GeBi2Te4 (R-3m, rhombohedral) by SevenNet-l3i5 (machine-learned potential) (remark: doubtful: it includes the strain energy of another functional's geometry) → formation energy from the elements -0.20 eV atom⁻¹ [experimental value: formation enthalpy = -114 kJ/mol]
ruthenium dioxide (P4_2/mnm, tetragonal) by DFT (r2SCAN) → average DOS within approximately ±0.2 eV of the Fermi level 0.478 states/eV per atom
Ni3Ga2Sb2 (110) (C2/m, monoclinic), 3.6 Å slab by DFT-PBE → mean NN distance 2.369 Å, film thickness measured between the outermost atomic centers 2.898 Å, shortest interatomic distance 2.320 Å
Sc3In2N5 (I4/mmm), (110) surface, 9.1 Å film by DFT (LDA) → ionization energy 4.52 eV